Simulation summary

unsupported 8-cation-layer HfO₂ (1̄01) slab cleaved from the monoclinic P21/c phase, with 1 adsorbed H₂O per face in a 35 Å² surface unit cell by LDA on r2SCAN+rVV10 geometries (remark: the same calculation in r2SCAN+rVV10 missed its lab check) → surface energy (mean of both faces, relative to the crystal and free H2O at 0 K) 0.79 J m⁻², E_ads per H₂O on the clean slab (negative if exothermic) -2.005 eV
TiSi2 (Fddd), (010) surface, outer planes as cut: Si/Si/Ti/Si at depths of 0.0/0.6/1.4/2.1 Å, axes: 4.8 × 8.3 × 8.5 Å by r2SCAN+rVV10//rev-vdW-DF2 (remark: not checked against measurements) → surface energy (at mid-range chemical potentials) 2.20 J m⁻²